First-principles data

crystal	space group	case	functional	remark	result
the reaction Ru(dmpd)2* → Ru(CH3C(CH)CHC(CH2)CH3)(dmpd)* + H* on Ru(0001) precovered with 3.8 NH per nm²	-	1.59 nm² cell, dmpd: 2,4-dimethylpentadienyl	harmonic transition-state theory on optB88-vdW//rev-vdW-DF2	the same calculation in rev-vdW-DF2 missed its lab check on clean surfaces' barriers; may be too fast, as any rise to the separated fragments isn't counted	log10 of the forward rate coefficient in s⁻¹ at 200 °C 12.6; log10 of the forward rate coefficient in s⁻¹ at 300 °C 12.8; log10 of the forward rate coefficient in s⁻¹ at 400 °C 13.0
SiO2 (amorphous, surface OH: 4.1 nm⁻²)	-	band of the O-H stretch of hydrogen-bonded OH bonded to Si (the higher in wavenumber of 2 such; one mode per cell) at the reacting site after the step O-H* + O-Hf(OH)3* → (O)2Hf(OH)2* + H2O (earlier: HfCl4 binds at O-H and loses Cl as HCl, then H2O replaces the grafted group's Cl with OH, releasing HCl (three times)), 1.5 nm² cell	r2SCAN+rVV10	one small patch, and a learned potential made the glass; the product may have lower forms	average length of the bonds undergoing the stretching vibration 0.979 angstrom; Cartesian interatomic force constant along the bond 41.1 eV/Å²; hydrogen-bonding distance r(H···O) 1.73 angstrom
ruthenium aluminide	#221	kink in the [1-11]-oriented step on the (110) surface, unreconstructed, from the vicinal (6 5 -2) surface with kinks 8.6 Å apart and terraces 8.0 Å wide, the sort of kink that has 0.5 more Al atoms than the crystal and its terraces would have	PBEsol	not checked against measurements; not converged with the slab's thickness or the k-mesh; negative in at least one functional, perhaps from numerical error or the kinks' interaction; may include a rearrangement that the flat terrace's cell can't make; depends on the convention for the step's length, here its perpendicular projection	formation energy of a kink at the midpoint of the elemental chemical-potential limits -409 meV
amorphous In-Zn mixed oxide with a molar In-to-Zn ratio of 1:3	-	Zn atom (bonded to 4 O; 2.57 Å from the defect) at interstitial H (charge +1; as a hydroxyl; nearest metals Zn at 2.4 Å, Zn at 2.4 Å, Zn at 2.6 Å, In at 2.6 Å and In at 2.9 Å)	r2SCAN	such values missed their lab check; a learned potential made the glass	⁶⁷Zn C_Q 22.9 MHz; asymmetry ηQ of the quadrupole coupling tensor 0.19
amorphous HfF4	-	ligand transfer F* + SiCl(CH3)3 → Cl* + SiF(CH3)3, which hands Cl to a top Hf atom (originally bonded to 6 F), 1.39 nm² cell	r2SCAN+rVV10	this method missed its lab check on barriers; one site of one small amorphous model	intrinsic activation energy (relative to the adsorbed reactant) 0.62 eV; transition-state energy relative to the separated reactants -0.23 eV; reverse barrier from the adsorbed products 0.97 eV; overall activation barrier including product desorption (maximum energy increase from any state to a subsequent one) 0.99 eV
HfO2/SiO2 gate stack on Si(001)	-	interstitial H (charge -1; 1.4 Å into the amorphous SiO2 from the Si/SiO2 interface at the channel's upper face; nearest its centre are H at 0.0 Å, Si at 1.5 Å and O at 2.4 Å) in a stack	PBEsol on HSE06 geometries	atoms' shifts narrowly missed their lab check; one small model of the interface	defect-induced initial-state O 1s core-level shift for one atom 4.1 Å from the defect center -0.18 eV; defect-induced initial-state O 1s core-level shift for one atom 4.2 Å from the defect center -0.01 eV; defect-induced initial-state Si 2p core-level shift for one atom 4.2 Å from the defect center -0.19 eV
transition state of the gas-phase addition MoO2Cl2 + SiCl(CH3)3 → MoO(Si(CH3)3(O))Cl3	-	singlet path	ωB97X-D3(BJ)	-	imag. freq. (abs. value) 193 cm⁻¹; q_Hirshfeld (first reactant fragment) -0.07 e
platinum	#225	Si substituting for Pt at an intrinsic stacking fault (ISF) on (111)	r2SCAN	not checked against measurements; a lower structure may be missing	E_seg at the site nearest the fault plane, negative for binding -0.099 eV
bare GaN(10-10)	-	ordered monolayer of the phosphonic acid C12H24F3O3P (R-PO(OH)2 → RPO3H* + H*, R = 12,12,12-trifluorododecyl, H* on a surface anion), 4.06 molecules per nm², 2 per cell	rev-vdW-DF2	this kind of calculation missed its lab check; such changes were mostly too negative; protons moved, so the layer isn't quite the equation's product	WF shift vs. uncoated substrate (flat-band vacuum-level step) 2.06 eV
aminated monoclinic HfO2(001), with 3.8 bridging NH2 and 3.8 bridging OH per nm²	-	F atom (bonded to 2 Hf of the surface) of reacted MoF6 (split into F5Mo (on O) and F (on Hf)), coverage 0.95 per nm²	PBEsol ΔSCF on r2SCAN+rVV10 geometries	its lab check passed, but had no case like this; the surface is metastable, as it has a lower form; other products may be lower	F 1s core-level binding energy (CLBE, from the surface's pre-adsorption vacuum level, aligned to one measured peak) 689.42 eV
gas-phase reaction HfCp2Cl2 + Si(NH2)4 → Hf(NH2)CpCl2 + Si(NH2)3(cyclo[CHCHCHCHCH])	-	second reactant: a molecular model of an amino group; surface modeled: silicon nitride	r2SCAN-D4//ωB97X-D3(BJ)	not checked against measurements; another of the model's groups binds in the highest saddle, which may lie too low	enthalpy of the singlet transition state relative to the separated reactants at 298 K 107.1 kJ/mol
wurtzite AlN	P63mc	Sc on Al's site next to a vacancy of Al, charge -1, spin 1, about Cs symmetry, nucleus: Al with 4 N at 1.87 to 1.89 Å, 1.89 Å from the atom with the most spin, mean of 2 alike	DD-PBE0 on HSE06 geometries	the isotropic part lacks core polarization	a_iso(²⁷Al) -12.3 MHz; ²⁷Al anisotropic hyperfine constant b (A∥ = a + 2b) 0.71 MHz